DFT results

| Compound | Space group | System | Method | E_strained − E_unstrained [meV atom⁻¹] | Uniaxial stress σ (positive in tension) [GPa] |
|---|---|---|---|---|---|
| Ge2SiSn | P-4m2 | [100] axis strained uniaxially by -3% | GGA-PBE | 7.073 | -2.989 |